Simulation summary

[r²SCAN] RhKCs₂F₆ [Fm-3m, cubic], (110) surface plane, t_film = 9.6 Å: valence band maximum below the vacuum level = 4.9 eV